First-principles data

| Compound | experimental value | Functional | Debye temperature [K] |
|---|---|---|---|
| bcc Nb | Debye temperature = 276 K (calorimetric, low-temperature limit) | SCAN | 152 |